DFT results

Crystal  Space group  Case  Functional  Remark  Result
WMoS2Se2  -  2D slab, uniaxial strain of +0.8% parallel to the shortest primitive vector  Stillinger-Weber (force field)  -  ΔE vs. the undeformed cell 0.653 meV/atom; uniaxial stress (tension positive) 0.874 N/m
ScInN2  P4/mmm  -0.5% uniaxial strain along [110]  LAK  -  ΔE vs. the undeformed cell 0.330 meV/atom; applied uniaxial stress (σ > 0 for tension) -1.481 GPa
HfS3  -  2D slab, ε_biax = +0.8% in plane  MACE-MPA-0+D3(BJ) (machine-learned potential)  -  ΔE vs. the undeformed cell 1.149 meV/atom; mean normal membrane stress (tension positive) 1.002 N/m
t-HfO2  -  (001) plane strained biaxially by +1.5%  PET-OMAD-S (machine-learned potential)  -  ΔE vs. the undeformed cell 8.418 meV/atom; ⟨σ∥⟩ (tension positive) 8.155 GPa
Mn2CoGaN  #123  [100]–[001] shear strain: +2.25%  PET-OMat-S (machine-learned potential)  -  ΔE vs. the undeformed cell 1.242 meV/atom; shearing stress 1.623 GPa
CaYPS  P4/mmm  -0.8% biaxial strain in the (100) plane  MACE-MPA-0 (machine-learned potential)  -  ΔE vs. the undeformed cell 1.284 meV/atom; ⟨σ∥⟩ (tension positive) -1.129 GPa
SiC  #8  [010] axis strained uniaxially by +1.6%  MACE-MPA-0 (machine-learned potential)  -  ΔE vs. the undeformed cell 1.718 meV/atom; applied uniaxial stress (σ > 0 for tension) 3.145 GPa
Ga3AlN4  #156  (0001) plane strained biaxially by +1%  PET-OMat-S (machine-learned potential)  -  ΔE vs. the undeformed cell 2.926 meV/atom; ⟨σ∥⟩ (tension positive) 4.042 GPa
CdZnSe2  #115  (001) plane strained biaxially by +3%  DFT-r2SCAN  -  ΔE vs. the undeformed cell 7.348 meV/atom; ⟨σ∥⟩ (tension positive) 1.607 GPa
GeSiO4  #65  [100] axis strained uniaxially by +2.4%  DFT-PBE  -  ΔE vs. the undeformed cell 6.259 meV/atom; applied uniaxial stress (σ > 0 for tension) 9.466 GPa
WMoN2  #164  (0001) plane strained biaxially by +1%  MACE-MPA-0 (machine-learned potential)  -  ΔE vs. the undeformed cell 5.578 meV/atom; ⟨σ∥⟩ (tension positive) 8.675 GPa
trigonal YOF  -  (0001) plane strained biaxially by -2.4%  PET-MAD-S 1.6 (machine-learned potential)  -  ΔE vs. the undeformed cell 11.64 meV/atom; ⟨σ∥⟩ (tension positive) -6.197 GPa
CrMoN2  Pmm2  -0.5% biaxial strain in the (001) plane  SevenNet-0 (machine-learned potential)  -  ΔE vs. the undeformed cell 0.832 meV/atom; ⟨σ∥⟩ (tension positive) -2.838 GPa
CsErSe4  P4/nbm  -1.6% uniaxial strain along [001]  SevenNet-l3i5 (machine-learned potential)  not the ground state  ΔE vs. the undeformed cell 0.923 meV/atom; applied uniaxial stress (σ > 0 for tension) -0.617 GPa
NbTi3Si2Ge2  Pmmm  +2.25% shear strain between [001] and [010]  MACE-MPA-0 (machine-learned potential)  -  ΔE vs. the undeformed cell 0.402 meV/atom; shearing stress 0.367 GPa
TiVO4  #7  (010) plane strained biaxially by -1.5%  PET-OMat-S (machine-learned potential)  -  ΔE vs. the undeformed cell 4.205 meV/atom; ⟨σ∥⟩ (tension positive) -4.297 GPa